Calculated properties

According to r²SCAN, Nb2CuSn [P4/mmm, #123] has a density of states within about 0.2 eV of the Fermi level of 0.412 states/eV per atom, a Drude plasma energy (mean over directions) of 5.146 eV, a Drude plasma energy (in the basal plane) of 5.348 eV, a Drude plasma energy (along c) of 4.716 eV, a resistivity times mean free path, ρλ (mean over directions) of 12.95 10⁻¹⁶ Ω m² and a resistivity times mean free path, ρλ (in the basal plane) of 12.73 10⁻¹⁶ Ω m².
At the DFT-LDA level, Ge3Si2C [P3m1, #156] (+1% biaxial strain parallel to (10-10), zero out-of-plane strain) shows a density of states within about 0.2 eV of the Fermi level of 0.097 states/eV per atom, an energy relative to the unstrained cell of 2.452 meV/atom and a mean in-plane stress, positive in tension of 2.373 GPa.
According to optB86b-vdW, Hf2Pt2ZnHg [C2/m, #12] ((001) plane strained biaxially by +1.6%) has a density of states within about 0.2 eV of the Fermi level of 0.412 states/eV per atom.
At the HISS level, Zr5C2N3 [P-6m2, #187] shows a density of states within about 0.2 eV of the Fermi level of 0.295 states/eV per atom.